DFT results

Crystal & Symmetry & Theory & Result \\
\hline
alpha-pentalithium gallate & - & HSE06 & calculated band gap 5.7 eV \\
triclinic Cr4Al11 & P-1, no. 2 & r2SCAN & elastic constant (C24) -3.3 GPa; elastic constant (C25) 9.0 GPa; elastic constant (C26) -7.5 GPa; elastic constant (C34) 1.8 GPa; elastic constant (C35) -2.1 GPa; elastic constant (C36) 15.6 GPa \\